DFT results

Calculations on Ti4N5 (space group I4/m) with r²SCAN yield a volume of 10.2 Å³ per atom.
Calculations on C1 Lu3 Si1 (space group Cmcm, orthorhombic) with r²SCAN yield a volume of 19.9 Å³ per atom.